At the ωB97M-V//r2SCAN+rVV10 level, an inhibitor layer of imidazole (bound by imidazole + OH* → C3H3N2* + H2O) on amorphous HfO2 with 6.7 OH per nm² (1.19 nm² cell) (remark: r2SCAN+rVV10 missed its lab check on layers' densities and losses; one patch of a glass that a learned potential made; the full layer is unfavourable at 200 °C and 100 Pa) shows a reaction energy per added molecule (from 2.5 to 3.3 per nm²) of 0.38 eV and a reaction energy per added molecule (from 3.3 to 4.2 per nm²) of 0.83 eV.
According to PBE0-D3(BJ)/SMD//B3LYP-D4 with 12 explicit outer waters, the aqueous ligand substitution [Ge(HO2)(OH)4]⁻ + H2O2 → [Ge(HO2)2(OH)3]⁻ + H2O (ligand, in any protonation state: peroxide) (remark: not checked against measurements, and ωB97M-V/SMD's mean absolute error on binding constants is 1.8 log units) has a log10 of the equilibrium constant at 25 °C of 0.8.
According to PBEsol ΔSCF on r2SCAN+rVV10 geometries, a surface O atom (bonded to 3 Ru, and to Ga of the adsorbate; level with the adsorbate-free surface's top heavy atom) beside intact adsorbed GaMe3 on (0001) face of ruthenium with 25% of its hcp hollows filled by oxygen in a 2×2 superstructure (coverage 0.99 per nm²) (remark: its lab check passed, but had no case like this; at best metastable, as a reacted form is lower) has a core-level O 1s binding energy (from the Fermi level, calibrated to one measured line) of 530.71 eV.
According to ωB97M-V/SMD//B3LYP-D4, the second transition state for Ti–O bond cleavage in Ti(OH)3-OTi(OH)3 (TiO2 cluster model) by HF in aqueous solution (3 further explicit waters, etchant at 1 mol/L, a path on which the metal first binds the new group; at this point: 3 H transfers) has a Ti-O Wiberg bond order (bond to the leaving group) of 0.71, an intrinsic atomic orbital charge on the central Ti of 1.44 e and an intrinsic atomic orbital charge on the leaving O of -0.84 e.